DFT results

Within DFT-PBEsol, Pb2SiC in R3m, no. 160 (at 1.5 GPa) is found to have a density of states within about 0.2 eV of the Fermi level of 0.304 states/eV per atom.
Within DFT (LDA), Co4PtMn3 in R3m, no. 160 (remark: doubtful: it includes the strain energy of another functional's geometry) is found to have a formation energy of 0.1 eV per atom.
Ga7AlS8 in P3m1, no. 156 (+2% biaxial strain in the (0001) plane, other dimensions held) was studied in r2SCAN+D3(BJ), where its mean electron effective mass equals 0.63 electron masses.
Within optB86b-vdW, Li4NiN2 in Immm, no. 71 (remark: not the ground state) is found to have a net magnetic moment of 0.3 μB per atom.